Simulation summary

[r2SCAN] VPd14Zn in P4/mmm: bare plasma frequency ω_pl = 4.01 eV, r.m.s. Fermi speed = 2.95 ×10⁵ m/s, ρλ = 11.2 ×10⁻¹⁶ Ω m², min. plasma freq. = 3.57 eV, maximum Drude plasma frequency = 4.21 eV, resistivity × MFP along the best axis = 10.2 ×10⁻¹⁶ Ω m²